Calculated properties

Task: estimate the PET-OMAD-S (machine-learned potential) result for Cu2Ni [I4/mmm] (-0.8% [110] uniaxial strain).
Answer: ΔE vs. the undeformed cell 0.185 meV per atom and uniaxial stress (tension positive) -0.669 GPa

Q: What does PBEsol give for Ga4B2As3Sb3 [P3m1]?
A: The atomic volume is 22.4 Å^3/atom.

Task: estimate the r2SCAN result for InGa3AsSb3 [R3m] (-4.5% biaxial strain in the (0001) plane) (remark: without LO-TO splitting).
Answer: highest Γ-point phonon frequency 258 cm⁻¹

Q: What does MACE-MPA-0 (machine-learned potential) give for SnZnRhRu [F-43m]?
A: The VRH shear modulus G is 74.78 GPa, the VRH Young's modulus is 196.1 GPa, the C11 is 246.1 GPa, the C12 is 136.3 GPa, the C44 is 91.94 GPa and the Poisson's ratio (Voigt–Reuss–Hill average) is 0.311.